{"formula": "FeAs2O6", "sg": "C2/m", "xc": "r2SCAN+U", "constant-volume specific heat capacity at 298 K [kJ/(kg K)]": 0.510}
{"formula": "Al4BaO7", "sg": "Pnma", "case": "n-type conduction", "xc": "HSE06 + spin-orbit coupling", "S (900 K, doping 1e+18 cm⁻³) [μV/K]": -524, "S (900 K, doping 1e+19 cm⁻³) [μV/K]": -328, "S (900 K, doping 1e+20 cm⁻³) [μV/K]": -149}
{"formula": "GaNiNd3S7", "sg": "P6_3", "case": "calculated at 300 K", "xc": "r²SCAN", "κ_ph ∥ a [W/(m·K)]": 1.3, "b-axis lattice thermal conductivity [W/(m·K)]": 1.3, "κ_L along c [W/(m·K)]": 2.4}
{"formula": "AlInBa2Se5", "sg": "Cmc2_1", "xc": "r2SCAN+rVV10", "highest phonon frequency ω_max [1/cm]": 407, "ω_LO,max at Γ [1/cm]": 407, "average phonon wavenumber [1/cm]": 136, "first-moment Debye temperature [K]": 261, "maximum phonon gap [1/cm]": 77, "vibrational energy at 0 K [meV/atom]": 25.3}
{"formula": "sodium persulfate", "sg": "P-1", "xc": "r²SCAN", "average on-site IFC (Na) [N/m]": 43, "average on-site IFC (S) [N/m]": 1271, "average on-site IFC (O) [N/m]": 376}
{"formula": "LaCaAsSe", "sg": "R3m", "case": "calculated at 600 K", "xc": "r2SCAN+rVV10", "median mean free path of heat carriers [nm]": 17, "thermal-conductivity-weighted median phonon group velocity [km s⁻¹]": 2.0, "median lifetime of heat-carrying phonons [ps]": 8.3}
{"formula": "NaInW2O8", "sg": "P2/c", "case": "at 300 K", "xc": "r²SCAN", "lattice thermal conductivity [W/(m·K)]": 3.3, "κ_lat without phonon-isotope scattering [W/(m·K)]": 3.3, "κ_L at 100 nm grain size [W/(m·K)]": 2.6, "lattice heat diffusivity [mm²/s]": 1.3, "isochoric heat capacity Cv [MJ/(m³ K)]": 2.51, "mode-heat-capacity-weighted average anharmonic linewidth as a percentage of frequency": 1.9}
{"formula": "3R-copper gallium oxide", "xc": "r²SCAN", "compressive thermal stress along a per unit temperature rise in a fixed cell at 300 K [MPa/K]": 3.4, "compressive thermal stress along b per unit temperature rise in a fixed cell at 300 K [MPa/K]": 3.4, "temperature derivative of thermal pressure in the c direction at 300 K [MPa/K]": 3.2}
{"formula": "La3AsS6", "sg": "Cmc2_1", "xc": "r2SCAN+rVV10 and r2SCAN", "α_e": 2.14, "electron-polaron binding energy E_b [meV]": 76, "electron polaron mass [m0]": 2.2, "hole Fröhlich coupling constant": 2.05, "hole-polaron binding energy E_b [meV]": 73, "h⁺ polaron eff. mass [m0]": 1.9}
{"formula": "CaTa4O11", "sg": "P6322", "xc": "r²SCAN", "remark": "signs depend on the cell's orientation", "piezoelectric constant d14 [pC/N]": -3.0}
{"formula": "YAuSnS3", "sg": "Pnma", "xc": "r²SCAN", "Y phonon band center [1/cm]": 139, "Au phonon band center [1/cm]": 71, "Sn phonon band center [1/cm]": 90, "S phonon band center [1/cm]": 237}
{"formula": "Ti3PbO7", "sg": "P2_1/m", "case": "p-type transport", "xc": "r2SCAN + spin-orbit coupling", "S (600 K, doping 1e+18 cm⁻³) [μV/K]": 705, "S (600 K, doping 1e+19 cm⁻³) [μV/K]": 507, "S (600 K, doping 1e+20 cm⁻³) [μV/K]": 309, "S (600 K, doping 1e+21 cm⁻³) [μV/K]": 115}
{"formula": "Cs2CdV2O6Cl2", "sg": "Cm", "xc": "r²SCAN", "n for E ∥ (θ = 4° from z, φ = 180° from x)": 1.729, "refractive index for light polarized along the b axis": 1.808, "n for E ∥ (θ = 86° from z, φ = 0° from x)": 1.817}
{"formula": "molybdenum triiodide", "sg": "P6_3/mcm", "xc": "r2SCAN+U+rVV10", "single-axis rms displacement u_rms (Mo, 298 K) [Å]": 0.135, "single-axis rms displacement u_rms (I, 298 K) [Å]": 0.157}
{"formula": "SnAl2MgO6", "sg": "R3", "xc": "r²SCAN", "maximum longitudinal piezoelectric stress coefficient [C/m²]": 1.44, "longitudinal piezoelectric d constant maximised over direction [pC/N]": 4.3, "highest piezoelectric d constant for shear deformation [pC/N]": 4.6, "magnitude of the hydrostatic piezoelectric coefficient d_h [pC/N]": 4.1, "largest longitudinal piezoelectric voltage constant [mV m/N]": 37.4, "maximum k_t² [%]": 5.3}
{"formula": "Cr3B7O13I boracite", "case": "calculated at 600 K", "xc": "r2SCAN+U", "frequency at which the normalised accumulated lattice thermal conductivity for 100 nm crystallites reaches 50% [1/cm]": 79, "frequency at which the normalised accumulated lattice thermal conductivity for 100 nm crystallites reaches 90% [1/cm]": 722}
{"formula": "Sr2YCu2FeO7", "sg": "Ima2", "xc": "r2SCAN+U and HSE06", "static dielectric constant": 14.6}
{"formula": "Re4Si7", "sg": "Cm", "xc": "r2SCAN + spin-orbit coupling", "remark": "The undoped crystal's own electrons and holes change the coefficient by 10 μV/K or more up to 10¹⁹ per cm³ at 300 K, up to 10²⁰ at 600 K and up to 10²⁰ at 900 K, and the second set's often at heavier doping and lower temperature too. Those values, of which some even have their sign reversed, hang on the overlap, and on giving electrons and holes the same relaxation time. HSE06 gives these bands a gap of 0.25 eV", "carrier concentration n = p in the undoped material at 300 K [cm^-3]": 2e+19, "carrier concentration n = p in the undoped material at 600 K [cm^-3]": 5.5e+19, "carrier concentration n = p in the undoped material at 900 K [cm^-3]": 1.1e+20}
{"formula": "HgAg2SiTeS3", "sg": "Cm", "case": "n-type conduction", "xc": "r2SCAN + spin-orbit coupling", "remark": "The undoped crystal's own electrons and holes change the coefficient by 10 μV/K or more up to 10¹⁸ per cm³ at 600 K and up to 10¹⁹ at 900 K, and the second set's often at heavier doping and lower temperature too. Those values hang on the gap, and on giving electrons and holes the same relaxation time. r2SCAN usually makes a gap too narrow. HSE06 gives these bands a gap of 1.09 eV", "S (900 K, doping 1e+18 cm⁻³) [μV/K]": -246, "S (900 K, doping 1e+19 cm⁻³) [μV/K]": -265, "S (900 K, doping 1e+20 cm⁻³) [μV/K]": -144}
{"formula": "stibioclaudetite (SbAsO3)", "sg": "P2_1/c", "xc": "r2SCAN and r2SCAN+rVV10", "static dielectric constant": 9.4}
{"formula": "Sc5TeSe4", "sg": "Immm", "xc": "r²SCAN", "Δa/a (%) per 1% ΔV/V": 0.33, "Δb/b (%) per 1% ΔV/V": 0.35, "Δc/c_0 in percent at a ΔV/V_0 of 1%": 0.32}
{"formula": "SbS2", "sg": "C2/m", "case": "holes", "xc": "r2SCAN + spin-orbit coupling", "maximum PF/τ at 300 K [×10¹⁰ W/(m K² s)]": 16, "maximum PF/τ at 600 K [×10¹⁰ W/(m K² s)]": 40, "maximum PF/τ at 900 K [×10¹⁰ W/(m K² s)]": 61}
{"formula": "SnGaBaH", "sg": "P3m1", "xc": "HSE06", "electronic dielectric constant": 14.5, "refractive index": 3.81, "birefringence magnitude": 0.926, "below-bandgap Fresnel reflectance": 0.341, "electronic contribution to the polarizability [Å³ per formula unit]": 19.0}
{"formula": "LiBaBS3", "sg": "P21/c", "case": "at 300 K", "xc": "r²SCAN", "κ_ph ∥ a [W/(m·K)]": 0.71, "b-axis lattice thermal conductivity [W/(m·K)]": 0.80, "κ_L along c [W/(m·K)]": 0.77}